crystal & space group & system & functional & remark & result \\
\hline
C$_6$H$_4$BCl$_3$N$_2$Se & C2/m, No. 12 & at 6 GPa & r²SCAN+D3(BJ) & - & lowest optical phonon at the zone centre (negative if imaginary) 74.79 cm⁻¹ \\
Ir$_2$GeB$_2$ & I4/mmm, No. 139 & - & PET-OMAD-S (machine-learned potential) & - & lowest optical phonon at the zone centre (negative if imaginary) 114.9 cm⁻¹ \\
CoAlPb & Pnma, No. 62 & - & PET-OMat-S (machine-learned potential) & - & lowest optical phonon at the zone centre (negative if imaginary) 34.83 cm⁻¹ \\
La$_2$YLuO$_6$ & Pm, No. 6 & - & MACE-MPA-0 (machine-learned potential) & - & lowest optical phonon at the zone centre (negative if imaginary) 70.22 cm⁻¹ \\
GaAlPAs & Pmm2, No. 25 & at 3 GPa & PBEsol & - & lowest optical phonon at the zone centre (negative if imaginary) 87.15 cm⁻¹; mean electronic relative permittivity 10.15; long-wavelength refractive index (mean over directions) 3.186 \\
C12H16Cl2CuN4O8 & P-1 & - & rVV10 & - & lowest optical phonon at the zone centre (negative if imaginary) 36.60 cm⁻¹ \\
FrMnAs & P4/nmm, No. 129 & - & PBEsol & - & lowest optical phonon at the zone centre (negative if imaginary) 36.35 cm⁻¹ \\
1T-HfSe$_2$ & P-3m1, No. 164 & - & rev-vdW-DF2 & - & lowest optical phonon at the zone centre (negative if imaginary) 94.72 cm⁻¹ \\
AuInSn & C2/m, No. 12 & - & PET-OMat-S (machine-learned potential) & - & lowest optical phonon at the zone centre (negative if imaginary) 28.78 cm⁻¹ \\
TiNi$_4$Zn$_2$Ge & P4/mmm, No. 123 & - & PBEsol & - & lowest optical phonon at the zone centre (negative if imaginary) 69.60 cm⁻¹ \\
In$_2$Al$_3$As$_3$Bi$_2$ & Imm2, No. 44 & - & PET-MAD-S 1.6 (machine-learned potential) & - & lowest optical phonon at the zone centre (negative if imaginary) 30.62 cm⁻¹ \\
Ta2IrO6 & P-3m1 & - & SevenNet-l3i5 (machine-learned potential) & - & lowest optical phonon at the zone centre (negative if imaginary) 76.43 cm⁻¹ \\
BeHg$_2$SSe$_2$ & Imm2, No. 44 & - & PBEsol & - & lowest optical phonon at the zone centre (negative if imaginary) 13.47 cm⁻¹ \\
CrFe$_5$Cu$_2$ & I4/mmm, No. 139 & - & MACE-MPA-0 (machine-learned potential) & - & lowest optical phonon at the zone centre (negative if imaginary) 101.7 cm⁻¹ \\
ZnIn$_2$PbAs$_4$ & I-42m, No. 121 & - & SG4 & - & lowest optical phonon at the zone centre (negative if imaginary) 44.24 cm⁻¹ \\
Ti4Co3IrBi4 & P-43m & - & PET-OMat-S (machine-learned potential) & - & lowest optical phonon at the zone centre (negative if imaginary) 55.36 cm⁻¹ \\
MnNi2 & Cmcm & - & MACE-MPA-0 (machine-learned potential) & not the ground state & lowest optical phonon at the zone centre (negative if imaginary) 87.66 cm⁻¹ \\
Pd$_2$Si & Fm-3m, No. 225 & - & r2SCAN & - & lowest optical phonon at the zone centre (negative if imaginary) 188.4 cm⁻¹ \\
Mo2CoAl3 & R-3m & - & SevenNet-l3i5 (machine-learned potential) & - & lowest optical phonon at the zone centre (negative if imaginary) 85.07 cm⁻¹ \\
Fe$_2$Pd$_5$ & Immm, No. 71 & - & EAM (force field) & - & lowest optical phonon at the zone centre (negative if imaginary) 50.22 cm⁻¹ \\
VNbFe$_4$ & F-43m, No. 216 & - & PBEsol & doubtful & lowest optical phonon at the zone centre (negative if imaginary) 106.7 cm⁻¹ \\
ScAgHfSe$_4$ & Imma, No. 74 & - & MACE-MPA-0+D3(BJ) (machine-learned potential) & - & lowest optical phonon at the zone centre (negative if imaginary) 40.96 cm⁻¹ \\
Mn$_2$AlGa & P4/mmm, No. 123 & - & SevenNet-0 (machine-learned potential) & - & lowest optical phonon at the zone centre (negative if imaginary) 99.23 cm⁻¹ \\
Ga$_3$Se$_2$S & P3m1, No. 156 & - & PET-OMat-S+D3(BJ) (machine-learned potential) & - & lowest optical phonon at the zone centre (negative if imaginary) 16.33 cm⁻¹ \\